| formula | symmetry | system | theory | unit-cell parameter c [Å] | ρ [g/cc] | mean nearest-neighbor separation [Å] | minimum first-shell distance around In [Å] | largest In–ligand distance in the first coordination shell [Å] | strain perpendicular to the (112̄0) plane [%] |
|---|---|---|---|---|---|---|---|---|---|
| TlInB2O6 | R-3 | -2% biaxial strain in the (11-20) plane | DFT-r2SCAN | 15.49 | 6.723 | 1.534 | 2.127 | 2.175 | 1.792 |